When the reaction HfCp(NMe2)3 → Hf(C5H5)(NMe2)2* + NMe2* (HfCp(NMe2)3 = (cyclopentadienyl)tris(dimethylamido)hafnium) at a full inhibitor layer of CF3COOH (bound by CF3COOH → C2O2F3* + ½ H2; 6.3 per nm²), less one molecule per cell, on clean Ru(0001) (slab cell with a surface area of 1.57 nm²) is calculated with optB88-vdW//r2SCAN+rVV10 (remark: not checked against measurements; an unconfirmed saddle; the inhibitors move aside, over an unknown barrier), the transition-state energy referenced to the reactants at infinite separation is 0.96 eV and the TS energy on the inhibited surface relative to that on the uninhibited surface, each at its best site is 2.66 eV. We ran r2SCAN+rVV10 on the reaction O-[C3H7Cl2Si]* + HfCp(NMe2)3 → O-Hf(C5H5)(NMe2)2* + [C3H7Cl2Si]NMe2 (HfCp(NMe2)3 = (cyclopentadienyl)tris(dimethylamido)hafnium) at a full inhibitor layer of trichloro(propyl)silane (bound by Si(nPr)Cl3 + H* → SiC3H7Cl2* + HCl; 2.5 per nm²) on amorphous HfO2 with 6.7 OH per nm² (1.19 nm² cell) (remark: not checked against measurements; from a constrained structure, not a true saddle; one patch of a glass that a learned potential made) and found that its transition-state energy referenced to the reactants at infinite separation is 2.85 eV and its transition-state energy relative to the adsorbed state is 3.63 eV. We ran r2SCAN+rVV10 on the reaction RuCp2 → C10H9Ru* + H* (by C-H scission; RuCp2 = bis(cyclopentadienyl)ruthenium) at a full inhibitor layer of aniline (bound by aniline → C6H6N* + ½ H2; 5.4 per nm²) on clean Cu(111) (slab cell with a surface area of 1.48 nm²) (remark: not checked against measurements; a surface atom is drawn up, over an unknown barrier; from a constrained structure, not a true saddle) and found that its transition-state energy referenced to the reactants at infinite separation is 3.04 eV, its transition-state energy relative to the adsorbed state is 3.50 eV and its TS energy on the inhibited surface relative to that on the uninhibited surface, each at its best site is 2.82 eV. When the reaction O-H* + HfCpCl3 → O-HfCl3* + CpH (HfCpCl3 = trichloro(cyclopentadienyl)hafnium) at a full inhibitor layer of bis(dimethylamino)dimethylsilane (bound by SiMe2(NMe2)2 + H* → SiC4H12N* + C2H7N; 2.1 per nm²), less one molecule per cell, on non-crystalline SiO2 with 4.1 surface OH groups per square nanometer (slab cell with a surface area of 1.45 nm²) is calculated with optB88-vdW//r2SCAN+rVV10 (remark: not checked against measurements; one patch of a glass that a learned potential made; the reference layer relaxed to a lower form; the slab has a lower form), the transition-state energy referenced to the reactants at infinite separation is 0.55 eV, the transition-state energy relative to the adsorbed state is 1.49 eV, the TS energy on the inhibited surface relative to that on the uninhibited surface, each at its best site is 0.63 eV, the energy change of reaction from isolated reactants to adsorbed products is -0.20 eV and the reaction energy to the fully separated products, referenced to the separated reactants is -0.20 eV. When the reaction N-H* + HfCp(NMe2)3 → N-Hf(C5H5)(NMe2)2* + HNMe2 (HfCp(NMe2)3 = (cyclopentadienyl)tris(dimethylamido)hafnium) at a full inhibitor layer of butyltrihydroxysilane (bound by Si(nBu)(OH)3 + NH2* → SiC4H11O3* + NH3; 3.4 per nm²), less one molecule per cell, on a-Si3N4 with an areal density of 4.3 per nm² for NH2 and 4.3 per nm² for NH (slab cell with a surface area of 1.16 nm²) is calculated with ωB97M-V//r2SCAN+rVV10 (remark: not checked against measurements; an unconfirmed saddle; its edge-sharing tetrahedra may be unusually reactive; one patch of a glass that a learned potential made; the reference layer relaxed to a lower form; the slab has a lower form), the transition-state energy referenced to the reactants at infinite separation is 0.87 eV, the transition-state energy relative to the adsorbed state is 2.09 eV and the TS energy on the inhibited surface relative to that on the uninhibited surface, each at its best site is 1.41 eV. We ran optB88-vdW//r2SCAN+rVV10 on the reaction MoCl5 → MoCl4* + Cl* at a full inhibitor layer of aniline (bound by aniline → C6H6N* + H*; 4.5 per nm²), less one molecule per cell, on bare C54-TiSi2(001) (1.57 nm² cell) (remark: not checked against measurements; from a constrained structure, not a true saddle; the inhibitors move aside, over an unknown barrier; the slab has a lower form) and found that its transition-state energy referenced to the reactants at infinite separation is -2.18 eV, its transition-state energy relative to the adsorbed state is 0.13 eV and its TS energy on the inhibited surface relative to that on the uninhibited surface, each at its best site is 4.61 eV. We ran rev-vdW-DF2//r2SCAN+rVV10 on the reaction [C4H9O3P]H* + Ru(EtCp)(dmpd) → [C4H9O3P]Ru(EtCp)* + Hdmpd (Ru(EtCp)(dmpd) = (2,4-dimethylpentadienyl)(ethylcyclopentadienyl)ruthenium) at a full inhibitor layer of butylphosphonic acid (bound by BuPO3H2 → PC4H10O3* + ½ H2; 5.6 per nm²) on bare TiN(100) (1.78 nm² cell) (remark: not checked against measurements; from a constrained structure, not a true saddle) and found that its transition-state energy referenced to the reactants at infinite separation is 8.57 eV. We ran optB88-vdW//r2SCAN+rVV10 on the reaction [C5H7O2]* + MoO2Cl2 → Cl* + [C5H7O2]MoO2Cl* at a full inhibitor layer of acetylacetone (enol) (bound by Hacac + OH* → C5H7O2* + H2O; 3.6 per nm²), less one molecule per cell, on amorphous Al2O3 with 7.2 OH per nm² (1.11 nm² cell) (remark: not checked against measurements; a surface atom is drawn up, over an unknown barrier; from a constrained structure, not a true saddle; one patch of a glass that a learned potential made; the slab has a lower form; the top may be a constrained point on the way into the layer) and found that its transition-state energy referenced to the reactants at infinite separation is 0.10 eV and its transition-state energy relative to the adsorbed state is 0.57 eV. We ran rev-vdW-DF2//r2SCAN+rVV10 on the reaction Mo(NMe2)4 → Mo(NMe2)3* + NMe2* (Mo(NMe2)4 = tetrakis(dimethylamido)molybdenum) at a full inhibitor layer of (dimethylamino)trimethylsilane (bound by SiMe3(NMe2) → SiC5H14N* + ½ H2; 2.0 per nm²), less one molecule per cell, on bare W(110) (1.48 nm² cell) (remark: not checked against measurements) and found that its transition-state energy referenced to the reactants at infinite separation is -1.95 eV, its transition-state energy relative to the adsorbed state is 0.64 eV, its TS energy on the inhibited surface relative to that on the uninhibited surface, each at its best site is 2.29 eV and its energy change of reaction from isolated reactants to adsorbed products is -2.29 eV. We ran ωB97M-V//r2SCAN+rVV10 on the reaction O-H* + Ru(tmm)(CO)3 → O-Ru(CO)3(tmm·H)* (Ru(tmm)(CO)3 = tricarbonyl(trimethylenemethane)ruthenium) at a full inhibitor layer of acetic acid (bound by AcOH + OH* → C2H3O2* + H2O; 3.9 per nm²), less one molecule per cell, on non-crystalline Ta2O5 with 4.7 surface OH groups per square nanometer (slab cell with a surface area of 1.27 nm²) (remark: not checked against measurements; one patch of a glass that a learned potential made; the slab has a lower form) and found that its transition-state energy referenced to the reactants at infinite separation is -0.01 eV, its transition-state energy relative to the adsorbed state is 1.21 eV, its TS energy on the inhibited surface relative to that on the uninhibited surface, each at its best site is -0.25 eV and its energy change of reaction from isolated reactants to adsorbed products is -0.91 eV. We ran rev-vdW-DF2//r2SCAN+rVV10 on the reaction HfCl4 → HfCl3* + Cl* at a full inhibitor layer of butanethiol (bound by BuSH + OH* → C4H9S* + H2O; 5.2 per nm²), less one molecule per cell, on non-crystalline InGaZnO4 with 6.9 surface OH groups per square nanometer (slab cell with a surface area of 1.16 nm²) (remark: not checked against measurements; from a constrained structure, not a true saddle; one patch of a glass that a learned potential made; the slab has a lower form; the top may be a constrained point on the way into the layer) and found that its transition-state energy referenced to the reactants at infinite separation is -0.18 eV and its TS energy on the inhibited surface relative to that on the uninhibited surface, each at its best site is 1.33 eV. When the reaction Mo(NMe2)4 → C8H23MoN4* + H* (by C-H scission; Mo(NMe2)4 = tetrakis(dimethylamido)molybdenum) at a full inhibitor layer of butanethiol (bound by BuSH → C4H9S* + ½ H2; 5.9 per nm²), less one molecule per cell, on clean Mo(110) (slab cell with a surface area of 1.54 nm²) is calculated with rev-vdW-DF2//r2SCAN+rVV10 (remark: not checked against measurements; a higher saddle may lie on the way; an unconfirmed saddle), the transition-state energy referenced to the reactants at infinite separation is 3.11 eV and the TS energy on the inhibited surface relative to that on the uninhibited surface, each at its best site is 6.65 eV. When the reaction Zr-O + H2O → Zr-OH + H-O of one molecule with one Zr-O bond in Zr2Al2O7 glass (single reaction site picked for a low TS: breaking bond 2.18 Å, first shell of attacked Zr 6 O, first shell of leaving O 3 Zr, angles to the bond at leaving atom 104° and 133°) is calculated with PBE0-D3(BJ) on r2SCAN+rVV10 geometries (remark: barely checked against measurements; a learned potential made the glass; other bonds change too; probably about 0.2 eV too low, to judge by coupled cluster on molecules; the search is unsure in glasses with a metal; the attacked bond doesn't fully break; a higher saddle may lie on the way), the transition-state energy relative to the gas-phase molecule and pristine glass is -0.02 eV. When the reaction GaCH3(g) + NH2* → NH(GaH(CH3))* (insertion in a surface bond) at a surface Al atom on AlN(0001) with co-adsorbed H on surrounding sites (three-quarters of the surface atoms H-terminated, an adjacent Al among them, A = 1.00 nm² per cell) is calculated with RPBE//r2SCAN+rVV10 (remark: not checked against measurements; a higher saddle may lie on the way; the surface rearranged as it relaxed), the apparent barrier referenced to separated reactants is 0.71 eV and the reverse activation barrier E_a(rev) is 2.03 eV. When the reaction HfCl4 → HfCl3* + Cl* at a full inhibitor layer of butanethiol (bound by BuSH → C4H9S* + H*; 2.5 per nm²), less one molecule per cell, on clean TiC(100) (slab cell with a surface area of 1.21 nm²) is calculated with r2SCAN+rVV10 (remark: not checked against measurements), the transition-state energy referenced to the reactants at infinite separation is -1.70 eV, the transition-state energy relative to the adsorbed state is 1.25 eV, the TS energy on the inhibited surface relative to that on the uninhibited surface, each at its best site is -0.61 eV and the energy change of reaction from isolated reactants to adsorbed products is -1.77 eV. We ran HSE06-D3(BJ)//r2SCAN+rVV10 on the reaction O-H* + MoO2Br2 → O-MoO2Br* + HBr on hydroxylated m-ZrO2(-111) with 4.5 bridging OH/nm² (slab cell with a surface area of 1.33 nm²) (remark: r2SCAN+rVV10 missed its lab check on barriers) and found that its transition-state energy referenced to the reactants at infinite separation is -2.29 eV.